DFT results

Calculations on a-Ge–Si–S (21 at.% Ge, 12 at.% Si and 67 at.% S) with HSE06 (remark: a learned potential made the glass) yield a calculated gap without tail states of 3.195 eV.
With HSE06, we obtain for a-Ge–Si–Sb–Se–S (10 at.% Ge, 18 at.% Si, 17 at.% Sb, 39 at.% Se and 15.9 at.% S) (remark: a learned potential made the glass) a calculated gap without tail states of 2.183 eV.
Calculations on amorphous Sb22Ge19Se59 with HSE06 (remark: a learned potential made the glass) yield a calculated gap without tail states of 1.989 eV.
Calculations on a-Ga–Sb–Te–Se (13 at.% Ga, 18 at.% Sb, 45.5 at.% Te and 23.5 at.% Se) with HSE06 (remark: a learned potential made the glass) yield a calculated gap without tail states of 1.503 eV.
With HSE06, we obtain for a-Ge–As–Se (37 at.% Ge, 17 at.% As and 46 at.% Se) (remark: a learned potential made the glass) a calculated gap without tail states of 1.819 eV.
With HSE06, we obtain for a-Si–As–Se–S (8 at.% Si, 39 at.% As, 35 at.% Se and 18 at.% S) (remark: a learned potential made the glass) a calculated gap without tail states of 2.372 eV.
With r2SCAN+D3, we obtain for a-Ge–Sb–S (40 at.% Ge, 11 at.% Sb and 49 at.% S) (remark: a learned potential made the glass) a calculated gap without tail states of 1.590 eV.
Calculations on a-As–Sb–S (51 at.% As, 9 at.% Sb and 40 at.% S) with HSE06 (remark: a learned potential made the glass) yield a calculated gap without tail states of 2.169 eV.
Calculations on a-Ge–Si–As–Se (33 at.% Ge, 8 at.% Si, 14 at.% As and 45 at.% Se) with r2SCAN+D3 (remark: a learned potential made the glass) yield a calculated gap without tail states of 1.526 eV.
With HSE06, we obtain for a-Ge–S (21 at.% Ge and 79 at.% S) (remark: a learned potential made the glass) a calculated gap without tail states of 3.200 eV.
Calculations on a-Ge–Si–As–Se (28 at.% Ge, 11 at.% Si, 18 at.% As and 43 at.% Se) with HSE06 (remark: a learned potential made the glass) yield a calculated gap without tail states of 1.903 eV.
Calculations on a-Ge–Si–Te (10 at.% Ge, 11 at.% Si and 79 at.% Te) with HSE06 (remark: a learned potential made the glass) yield a calculated gap without tail states of 1.347 eV.
Calculations on a-Ga–Ge–Se (13 at.% Ga, 39 at.% Ge and 48 at.% Se) with HSE06 (remark: a learned potential made the glass) yield a calculated gap without tail states of 1.885 eV.
With r2SCAN+D3, we obtain for a-Ge–Sb–Te (23 at.% Ge, 11 at.% Sb and 66 at.% Te) (remark: a learned potential made the glass) a calculated gap without tail states of 0.921 eV.
With HSE06, we obtain for a-As–S (21 at.% As and 79 at.% S) (remark: a learned potential made the glass) a calculated gap without tail states of 2.838 eV.
With HSE06, we obtain for a-Ge–Si–Te–Se (36 at.% Ge, 9 at.% Si, 28.6 at.% Te and 26.4 at.% Se) (remark: a learned potential made the glass) a calculated gap without tail states of 1.690 eV.